Nb4CN3 (Fmm2) by optB86b-vdW (remark: doubtful: it includes the strain energy of another functional's geometry) → excess enthalpy over a mechanical mixture of P-6m2 NbN and P-6m2 NbC -29.48 meV per atom